Simulation summary

Formula	Symmetry	System	Theory	Remark	Result
calcium diazenide	I4/mmm, tetragonal	on the lattice of SrN2	HSE12	-	density of states within about 0.2 eV of the Fermi level 0.352 states/eV per atom; mean Fermi velocity 6.580 10⁵ m/s
CsRbNa2S2	P4mm, tetragonal	-	PBEsol	-	electron effective mass 0.28 electron masses
TiAs2O6F2	P-3m1	on the lattice of HfAs2O6F2	HSE06+D3	-	mean distance to the nearest neighbour 1.702 Å; mean distance from the Ti site to its 6 nearest neighbours 1.958 Å
TaV2SiC4	P3m1, trigonal	-1% biaxial strain in the (10-10) plane	TM	-	density of states within about 0.2 eV of the Fermi level 0.588 states/eV per atom
CaMn2As2	P-3m1	+3% biaxial strain in the (0001) plane	HSE06	not the ground state; doubtful	calculated band gap 0.3 eV
Cd3ZnSe4	I-42m, tetragonal	-	MS-B86bl	-	volume 28 Å³ per atom
Nb3AlC	Pm-3m, cubic	-	PBEsol	-	volume 15 Å³ per atom
Ca2YS3	P-3m1, trigonal	+3% uniaxial strain along [0001]	LDA	-	density of states within about 0.2 eV of the Fermi level 0.205 states/eV per atom; energy relative to the unstrained cell 5.726 meV/atom; uniaxial stress, positive in tension 3.017 GPa
Sc2SiGeTe6	R3, rhombohedral	-	rev-vdW-DF2	-	hole mass (harmonic mean over directions) 0.296 m_e
ZnHfO3	Amm2	-	PBEsol	doubtful: two programs disagree under PBEsol; without LO-TO splitting	highest zone-center phonon 781 cm⁻¹
InAuNiSn	P3m1, trigonal	+0.75% biaxial strain in the (11-20) plane	HSEsol+SOC	-	density of states within about 0.2 eV of the Fermi level 0.385 states/eV per atom; mean Fermi velocity 9.792 10⁵ m/s; mean in-plane stress, positive in tension 1.056 GPa
Ca4PbTe5	I4/mmm, tetragonal	-	WC	doubtful: it includes the strain energy of another functional's geometry	formation energy -1.5 eV per atom